gaseous SnCl3(OMe), name: trichloro(methoxo)tin by binary-encounter-Bethe (BEB) theory on Hartree-Fock orbitals with an ωB97M-V threshold (remark: not checked against measurements) → electron-impact total ionization cross section (TICS) at 100 eV 15.7 Å², electron-impact total ionization cross section (TICS) at 200 eV 12.4 Å², electron-impact total ionization cross section (TICS) at 500 eV 7.22 Å², electron-impact total ionization cross section (TICS) at 1000 eV 4.36 Å²
aqueous reaction SiF2NH(SiH2NH)2 (ring cluster model of silicon nitride) + H3O⁺ with acid hydrolysis of the Si–N bond at SiF2-NH, 3 additional explicit H₂O, etchant at 1 mol L⁻¹, alternative pathway (associative) rather than the lowest found by ωB97M-V/SMD//B3LYP-D4 (remark: this method missed its lab check; rough, as a constrained structure stands in for a saddle; ωB97M-V's Si-N barriers are far below those from measured etch rates) → activation free energy at 25 °C (largest rise from the reactants or any earlier minimum) 58.5 kJ mol⁻¹